intermetallic WNiPt (space group Imm2) by r2SCAN meta-GGA => magnetic moment per atom 0.00 μ_B/atom